DFT results

## thermal Rh ALD on Rh(111) (Rh(acac)3 + HCHO), doses: 10 Pa for 2 s then 100 Pa for 10 s, with 5 s purges, acac: acetylacetonate
a mean-field microkinetic model on rev-vdW-DF2 (worse than guessing on published processes) results
remark: this model missed its lab check; the model has no sink for the precursor's carbon, so any that stays limits growth; self-limited growth, with solid C favoured
net growth per cycle (GPC) of Rh at 300 °C: 0.21 atoms/nm²
net growth per cycle (GPC) of Rh at 400 °C: 0.55 atoms/nm²